Simulation summary

PdCuAsO (space group P4/nmm, no. 129) (biaxially strained by +0.75% in the (001) plane) was studied in LDA, where its DOS within ~0.2 eV of E$_{F}$ equals 0.526 states/eV per atom.

Within MS-B86bl, Sr$_{2}$AuGa (space group R3m, no. 160) is found to have a DOS within ~0.2 eV of E$_{F}$ of 0.745 states/eV per atom and a ⟨v$_{F}$⟩ of 3.888 10⁵ m/s.

Au$_{2}$InSn (space group R3m, no. 160) was studied in LDA, where its DOS within ~0.2 eV of E$_{F}$ equals 0.399 states/eV per atom and its ⟨v$_{F}$⟩ equals 10.06 10⁵ m/s.

TiWIrCu (space group Pm, no. 6) was studied in r2SCAN, where its DOS within ~0.2 eV of E$_{F}$ equals 0.568 states/eV per atom.

trinickel nitride (space group P6$_{3}$22, no. 182) (uniaxial strain ε = -3% along [11-20]) was studied in r2SCAN, where its DOS within ~0.2 eV of E$_{F}$ equals 0.560 states/eV per atom, its strain energy equals 5.522 meV atom⁻¹ and its tension-positive uniaxial stress equals -5.980 GPa.

Within PBEsol, CuO (space group R3m) is found to have a DOS within ~0.2 eV of E$_{F}$ of 1.165 states/eV per atom.

Ru2CuAl6 (space group Immm) (on the lattice of Ag2CuAl6) was studied in r2SCAN+rVV10, where its DOS within ~0.2 eV of E$_{F}$ equals 0.480 states/eV per atom.

MnP-type nickel monosilicide (sheared by +6.75% between the [001] and [010] axes) was studied in r2SCAN, where its DOS within ~0.2 eV of E$_{F}$ equals 0.289 states/eV per atom, its strain energy equals 19.92 meV atom⁻¹ and its τ equals 7.630 GPa.